Calculated properties

r²SCAN run on amorphous 3:1:2 indium-gallium-zinc oxide, Zn atom (neighbours O at 1.88, 1.93, 1.99 and 2.11 Å; nearest metal Ga at 3.14 Å; 2.43 Å from the defect) at interstitial H (charge +1; as a hydroxyl; nearest metals Zn at 2.4 Å, In at 2.5 Å, Zn at 2.7 Å, In at 2.8 Å and Ga at 2.8 Å) (remark: not checked against measurements; a learned potential made the glass; without the cell's charged background, about 0.2 eV higher per unit of positive charge; with the core hole its sign may differ) finished: Zn 1s XPS binding energy shift (initial-state approximation) referenced to the mean of all Zn sites in the defect-free film = 0.34 eV, initial-state chemical shift of the Zn 1s XPS binding energy from the same atom's defect-free value = 0.54 eV
r²SCAN run on amorphous indium zinc oxide with an atomic In:Zn ratio of 1:3, Zn atom (bonded to 4 O; 3.98 Å from the defect) at an O vacancy holding one H (charge +1; as H on metal; the missing O was bonded to 4 Zn; nearest metals Zn at 1.9 Å, Zn at 2.0 Å, Zn at 2.1 Å, Zn at 2.7 Å and Zn at 3.4 Å) (remark: not checked against measurements; a learned potential made the glass; without the cell's charged background, about 0.2 eV higher per unit of positive charge; with the core hole its sign may differ) finished: Zn 1s XPS binding energy shift (initial-state approximation) referenced to the mean of all Zn sites in the defect-free film = -0.14 eV, initial-state chemical shift of the Zn 1s XPS binding energy from the same atom's defect-free value = 0.09 eV
r²SCAN run on amorphous 2:1:2 indium-gallium-zinc oxide, Zn atom (bonded to 4 O; 2.32 Å from the defect) at an O vacancy (charge 0; the missing O was bonded to 1 In and 3 Zn; nearest metals Zn at 1.5 Å, In at 1.9 Å, Zn at 2.3 Å, Zn at 2.5 Å and Zn at 3.7 Å) (remark: not checked against measurements; a learned potential made the glass; with the core hole its sign may differ) finished: Zn 1s XPS binding energy shift (initial-state approximation) referenced to the mean of all Zn sites in the defect-free film = 0.44 eV, initial-state chemical shift of the Zn 1s XPS binding energy from the same atom's defect-free value = -0.08 eV
r²SCAN run on amorphous indium zinc oxide with an atomic In:Zn ratio of 2:1, Zn atom (bonded to 4 O; 2.86 Å from the defect) at interstitial H (charge -1; as H on metal; nearest metals In at 1.8 Å, In at 1.9 Å, Zn at 2.9 Å, In at 3.0 Å and In at 3.2 Å) (remark: not checked against measurements; a learned potential made the glass; usually not the lowest form at this charge; without the cell's charged background, about 0.2 eV higher per unit of positive charge; with the core hole its sign may differ) finished: Zn 1s XPS binding energy shift (initial-state approximation) referenced to the mean of all Zn sites in the defect-free film = 0.20 eV, initial-state chemical shift of the Zn 1s XPS binding energy from the same atom's defect-free value = 0.03 eV
r²SCAN run on amorphous In-Zn oxide (In:Zn = 1:5), Zn atom (neighbours O at 1.98, 2.02, 2.04 and 2.25 Å; H at 1.85 Å; nearest metal In at 3.09 Å; 1.85 Å from the defect) at an O vacancy holding one H (charge -1; as H on metal; the missing O was bonded to 2 In and 1 Zn; nearest metals In at 1.7 Å, Zn at 1.8 Å, In at 2.6 Å, Zn at 2.8 Å and In at 3.0 Å) (remark: not checked against measurements; a learned potential made the glass; it may ionize in a larger cell; metals trap two of the electrons, and in HSE06 such forms are almost never as stable as charge +1; without the cell's charged background, about 0.2 eV higher per unit of positive charge; with the core hole its sign may differ) finished: Zn 1s XPS binding energy shift (initial-state approximation) referenced to the mean of all Zn sites in the defect-free film = -0.08 eV, initial-state chemical shift of the Zn 1s XPS binding energy from the same atom's defect-free value = 0.05 eV
r²SCAN run on amorphous 2:1:3 indium-gallium-zinc oxide, Zn atom (neighbours O at 1.98, 2.00, 2.08 and 2.14 Å; H at 1.87 Å; nearest metal In at 2.92 Å; 1.86 Å from the defect) at interstitial H (charge -1; as H on metal; nearest metals Zn at 1.9 Å, In at 1.9 Å, Zn at 2.1 Å, Zn at 2.2 Å and In at 3.4 Å) (remark: not checked against measurements; a learned potential made the glass; usually not the lowest form at this charge; includes a lasting rearrangement of the glass; without the cell's charged background, about 0.2 eV higher per unit of positive charge; with the core hole its sign may differ) finished: Zn 1s XPS binding energy shift (initial-state approximation) referenced to the mean of all Zn sites in the defect-free film = 0.20 eV, initial-state chemical shift of the Zn 1s XPS binding energy from the same atom's defect-free value = -0.06 eV
r²SCAN run on amorphous 1:3:2 indium-gallium-zinc oxide, Zn atom (bonded to 4 O; 2.89 Å from the defect) at interstitial H (charge +1; as a hydroxyl; nearest metals Ga at 2.3 Å, Ga at 2.4 Å, Zn at 2.5 Å, Zn at 2.9 Å and Ga at 3.1 Å) (remark: not checked against measurements; a learned potential made the glass; includes a lasting rearrangement of the glass; without the cell's charged background, about 0.2 eV higher per unit of positive charge; with the core hole its sign may differ) finished: Zn 1s XPS binding energy shift (initial-state approximation) referenced to the mean of all Zn sites in the defect-free film = 0.00 eV, initial-state chemical shift of the Zn 1s XPS binding energy from the same atom's defect-free value = 0.11 eV
r²SCAN run on amorphous indium zinc oxide with an atomic In:Zn ratio of 1:2, Zn atom (bonded to 5 O; 3.51 Å from the defect) at an O vacancy holding one H (charge -1; as H on metal; the missing O was bonded to 2 In and 2 Zn; nearest metals Zn at 1.9 Å, In at 1.9 Å, Zn at 2.4 Å, In at 2.6 Å and Zn at 3.0 Å) (remark: not checked against measurements; a learned potential made the glass; it may ionize in a larger cell; metals trap two of the electrons, and in HSE06 such forms are almost never as stable as charge +1; without the cell's charged background, about 0.2 eV higher per unit of positive charge; with the core hole its sign may differ) finished: Zn 1s XPS binding energy shift (initial-state approximation) referenced to the mean of all Zn sites in the defect-free film = -0.17 eV, initial-state chemical shift of the Zn 1s XPS binding energy from the same atom's defect-free value = 0.08 eV
r²SCAN run on amorphous 2:3:1 indium-gallium-zinc oxide, Zn atom (neighbours O at 1.91, 1.97, 2.01 and 2.05 Å; nearest metal Ga at 2.85 Å; 1.71 Å from the defect) at an O vacancy (charge +2; the missing O was bonded to 1 In, 1 Ga and 1 Zn; nearest metals Zn at 1.7 Å, Ga at 1.9 Å, In at 2.3 Å, Ga at 3.5 Å and Ga at 3.8 Å) (remark: not checked against measurements; a learned potential made the glass; without the cell's charged background, about 0.2 eV higher per unit of positive charge; with the core hole its sign may differ) finished: Zn 1s XPS binding energy shift (initial-state approximation) referenced to the mean of all Zn sites in the defect-free film = 0.65 eV, initial-state chemical shift of the Zn 1s XPS binding energy from the same atom's defect-free value = 0.92 eV
r²SCAN run on amorphous gallium zinc oxide with an atomic Ga:Zn ratio of 1:2, Zn atom (bonded to 4 O; 3.38 Å from the defect) at an O vacancy (charge +2; the missing O was bonded to 1 Ga and 2 Zn; nearest metals Zn at 2.0 Å, Ga at 2.0 Å, Zn at 2.2 Å, Ga at 3.2 Å and Zn at 3.2 Å) (remark: not checked against measurements; a learned potential made the glass; includes a lasting rearrangement of the glass; without the cell's charged background, about 0.2 eV higher per unit of positive charge; with the core hole its sign may differ) finished: Zn 1s XPS binding energy shift (initial-state approximation) referenced to the mean of all Zn sites in the defect-free film = -0.79 eV, initial-state chemical shift of the Zn 1s XPS binding energy from the same atom's defect-free value = -0.15 eV
r²SCAN run on amorphous In-Zn oxide (In:Zn = 1:1), Zn atom (bonded to 4 O; 3.73 Å from the defect) at interstitial H (charge -1; as H on metal; nearest metals Zn at 1.6 Å, Zn at 1.6 Å, In at 2.9 Å, In at 2.9 Å and In at 3.2 Å) (remark: not checked against measurements; a learned potential made the glass; usually not the lowest form at this charge; includes a lasting rearrangement of the glass; without the cell's charged background, about 0.2 eV higher per unit of positive charge; with the core hole its sign may differ) finished: Zn 1s XPS binding energy shift (initial-state approximation) referenced to the mean of all Zn sites in the defect-free film = -0.18 eV, initial-state chemical shift of the Zn 1s XPS binding energy from the same atom's defect-free value = -0.15 eV
r²SCAN run on amorphous Ga-Zn oxide (Ga:Zn = 5:1), Zn atom (bonded to 4 O; 3.16 Å from the defect) at interstitial H (charge -1; as a hydroxyl; nearest metals Ga at 2.3 Å, Zn at 2.4 Å, Ga at 2.6 Å, Ga at 3.1 Å and Zn at 3.2 Å) (remark: not checked against measurements; a learned potential made the glass; metals trap two of the electrons; without the cell's charged background, about 0.2 eV higher per unit of positive charge; with the core hole its sign may differ) finished: Zn 1s XPS binding energy shift (initial-state approximation) referenced to the mean of all Zn sites in the defect-free film = -0.04 eV, initial-state chemical shift of the Zn 1s XPS binding energy from the same atom's defect-free value = 0.09 eV
r²SCAN run on amorphous gallium zinc oxide with an atomic Ga:Zn ratio of 1:1, Zn atom (neighbours O at 1.94, 1.95 and 2.13 Å; H at 1.64 Å; nearest metal Ga at 2.99 Å; 1.64 Å from the defect) at interstitial H (charge -1; as H on metal; nearest metals Zn at 1.6 Å, Zn at 1.6 Å, Ga at 2.7 Å, Ga at 3.0 Å and Ga at 3.4 Å) (remark: not checked against measurements; a learned potential made the glass; usually not the lowest form at this charge; includes a lasting rearrangement of the glass; without the cell's charged background, about 0.2 eV higher per unit of positive charge; with the core hole its sign may differ) finished: Zn 1s XPS binding energy shift (initial-state approximation) referenced to the mean of all Zn sites in the defect-free film = 0.51 eV, initial-state chemical shift of the Zn 1s XPS binding energy from the same atom's defect-free value = 0.38 eV
r²SCAN run on amorphous Ga-Zn oxide (Ga:Zn = 1:5), Zn atom (bonded to 4 O; 3.88 Å from the defect) at an O vacancy (charge +2; the missing O was bonded to 4 Zn; nearest metals Zn at 2.3 Å, Zn at 2.4 Å, Zn at 2.6 Å, Zn at 3.3 Å and Zn at 3.4 Å) (remark: not checked against measurements; a learned potential made the glass; without the cell's charged background, about 0.2 eV higher per unit of positive charge; with the core hole its sign may differ) finished: Zn 1s XPS binding energy shift (initial-state approximation) referenced to the mean of all Zn sites in the defect-free film = 0.26 eV, initial-state chemical shift of the Zn 1s XPS binding energy from the same atom's defect-free value = 0.14 eV
r²SCAN run on amorphous In-Ga-Zn oxide (In:Ga:Zn = 3:1:1), Zn atom (bonded to 4 O; 2.85 Å from the defect) at an O vacancy with one H 2.7 Å away (charge -1; as H on metal; the missing O was bonded to 4 In; the metals nearest to the vacant site are In at 1.9 Å, In at 2.3 Å, In at 2.6 Å, In at 2.7 Å and In at 2.8 Å) (remark: not checked against measurements; a learned potential made the glass; it may ionize in a larger cell; metals trap two of the electrons, and in HSE06 such forms are almost never as stable as charge +1; without the cell's charged background, about 0.2 eV higher per unit of positive charge; with the core hole its sign may differ) finished: Zn 1s XPS binding energy shift (initial-state approximation) referenced to the mean of all Zn sites in the defect-free film = 0.26 eV, initial-state chemical shift of the Zn 1s XPS binding energy from the same atom's defect-free value = -0.02 eV
r²SCAN run on amorphous In-Ga-Zn oxide (In:Ga:Zn = 1:1:4), Zn atom (bonded to 4 O; 3.60 Å from the defect) at an O vacancy holding two H (charge +2; as one H on metal and a hydroxyl; the missing O was bonded to 1 In, 1 Ga and 2 Zn; nearest metals Ga at 1.9 Å, Zn at 2.0 Å, In at 2.6 Å, Ga at 3.3 Å and Zn at 3.5 Å) (remark: not checked against measurements; a learned potential made the glass; the structure isn't a minimum in HSE06; without the cell's charged background, about 0.2 eV higher per unit of positive charge; with the core hole its sign may differ) finished: Zn 1s XPS binding energy shift (initial-state approximation) referenced to the mean of all Zn sites in the defect-free film = 0.72 eV, initial-state chemical shift of the Zn 1s XPS binding energy from the same atom's defect-free value = 0.17 eV
r²SCAN run on amorphous 5:1:6 indium-gallium-zinc oxide, Zn atom (bonded to 5 O; to 4 O without the defect; 3.97 Å from the defect) at interstitial H (charge -1; as H on metal; nearest metals Zn at 1.7 Å, In at 1.9 Å, Zn at 2.2 Å, Zn at 3.3 Å and Zn at 3.3 Å) (remark: not checked against measurements; a learned potential made the glass; usually not the lowest form at this charge; without the cell's charged background, about 0.2 eV higher per unit of positive charge; with the core hole its sign may differ) finished: Zn 1s XPS binding energy shift (initial-state approximation) referenced to the mean of all Zn sites in the defect-free film = -0.11 eV, initial-state chemical shift of the Zn 1s XPS binding energy from the same atom's defect-free value = -0.25 eV
r²SCAN run on amorphous In-Ga-Zn oxide (In:Ga:Zn = 1:1:2), Zn atom (neighbours O at 1.89, 1.98, 2.04 and 2.07 Å; nearest metal Ga at 2.70 Å; 3.66 Å from the defect) at an O vacancy (charge +2; the missing O was bonded to 2 In and 1 Ga; nearest metals In at 2.3 Å, In at 2.3 Å, Ga at 3.2 Å, Ga at 3.3 Å and Ga at 3.3 Å) (remark: not checked against measurements; a learned potential made the glass; includes a lasting rearrangement of the glass; without the cell's charged background, about 0.2 eV higher per unit of positive charge; with the core hole its sign may differ) finished: Zn 1s XPS binding energy shift (initial-state approximation) referenced to the mean of all Zn sites in the defect-free film = -0.11 eV, initial-state chemical shift of the Zn 1s XPS binding energy from the same atom's defect-free value = -0.72 eV
r²SCAN run on amorphous gallium zinc oxide with an atomic Ga:Zn ratio of 2:1, Zn atom (neighbours O at 1.92, 1.96, 1.98 and 2.11 Å; nearest metal Ga at 2.69 Å; 3.39 Å from the defect) at interstitial H (charge +1; as a hydroxyl; nearest metals Ga at 2.5 Å, Zn at 2.6 Å, Ga at 3.2 Å, Zn at 3.3 Å and Ga at 3.3 Å) (remark: not checked against measurements; a learned potential made the glass; includes a lasting rearrangement of the glass; without the cell's charged background, about 0.2 eV higher per unit of positive charge; with the core hole its sign may differ) finished: Zn 1s XPS binding energy shift (initial-state approximation) referenced to the mean of all Zn sites in the defect-free film = 0.02 eV, initial-state chemical shift of the Zn 1s XPS binding energy from the same atom's defect-free value = -0.28 eV
r²SCAN run on melt-quenched amorphous InGaZnO4 (quench rate 3 K/ps), Zn atom (bonded to 5 O; 3.53 Å from the defect) at an O vacancy holding one H (charge +1; as H on metal; the missing O was bonded to 2 In and 2 Zn; nearest metals Zn at 1.9 Å, In at 2.0 Å, Zn at 2.3 Å, In at 2.4 Å and Ga at 3.4 Å) (remark: not checked against measurements; a learned potential made the glass; without the cell's charged background, about 0.2 eV higher per unit of positive charge; with the core hole its sign may differ) finished: Zn 1s XPS binding energy shift (initial-state approximation) referenced to the mean of all Zn sites in the defect-free film = 0.13 eV, initial-state chemical shift of the Zn 1s XPS binding energy from the same atom's defect-free value = 0.28 eV
r²SCAN run on amorphous In-Ga-Zn oxide (In:Ga:Zn = 2:1:1), Zn atom (bonded to 3 O; to 4 O without the defect; 2.38 Å from the defect) at an O vacancy (charge 0; the missing O was bonded to 1 In, 2 Ga and 1 Zn; nearest metals Ga at 1.6 Å, Ga at 1.6 Å, In at 2.2 Å, Zn at 2.4 Å and In at 3.7 Å) (remark: not checked against measurements; a learned potential made the glass; with the core hole its sign may differ) finished: Zn 1s XPS binding energy shift (initial-state approximation) referenced to the mean of all Zn sites in the defect-free film = 0.78 eV, initial-state chemical shift of the Zn 1s XPS binding energy from the same atom's defect-free value = 0.45 eV
r²SCAN run on amorphous 1:3:6 indium-gallium-zinc oxide, Zn atom (with a share of the trapped electrons; neighbours O at 1.98 and 2.07 Å; H at 1.69 Å; nearest metal Ga at 2.58 Å; 1.67 Å from the defect) at an O vacancy with one H 2.9 Å away (charge -1; as H on metal; the missing O was bonded to 1 Ga and 3 Zn; the metals nearest to the vacant site are Zn at 1.7 Å, Ga at 1.7 Å, Zn at 1.7 Å, Zn at 2.6 Å and Zn at 2.9 Å) (remark: not checked against measurements; a learned potential made the glass; metals trap two of the electrons, and in HSE06 such forms are almost never as stable as charge +1; without the cell's charged background, about 0.2 eV higher per unit of positive charge; with the core hole its sign may differ) finished: Zn 1s XPS binding energy shift (initial-state approximation) referenced to the mean of all Zn sites in the defect-free film = 0.97 eV, initial-state chemical shift of the Zn 1s XPS binding energy from the same atom's defect-free value = 0.69 eV
r²SCAN run on amorphous In-Zn oxide (In:Zn = 5:1), Zn atom (neighbours O at 1.95, 1.97, 2.01 and 2.02 Å; nearest metal Zn at 3.01 Å; 2.14 Å from the defect) at an O vacancy (charge +2; the missing O was bonded to 1 In and 2 Zn; nearest metals Zn at 2.0 Å, Zn at 2.1 Å, In at 2.3 Å, Zn at 3.2 Å and In at 3.6 Å) (remark: not checked against measurements; a learned potential made the glass; without the cell's charged background, about 0.2 eV higher per unit of positive charge; with the core hole its sign may differ) finished: Zn 1s XPS binding energy shift (initial-state approximation) referenced to the mean of all Zn sites in the defect-free film = 0.55 eV, initial-state chemical shift of the Zn 1s XPS binding energy from the same atom's defect-free value = 0.57 eV
r²SCAN run on amorphous 4:1:1 indium-gallium-zinc oxide, Zn atom (bonded to 4 O; 3.50 Å from the defect) at an O vacancy holding two H (charge +2; as one H on metal and a hydroxyl; the missing O was bonded to 3 In; nearest metals In at 2.1 Å, In at 2.1 Å, In at 2.2 Å, In at 3.0 Å and In at 3.5 Å) (remark: not checked against measurements; a learned potential made the glass; the structure isn't a minimum in HSE06; without the cell's charged background, about 0.2 eV higher per unit of positive charge; with the core hole its sign may differ) finished: Zn 1s XPS binding energy shift (initial-state approximation) referenced to the mean of all Zn sites in the defect-free film = 0.14 eV, initial-state chemical shift of the Zn 1s XPS binding energy from the same atom's defect-free value = 0.02 eV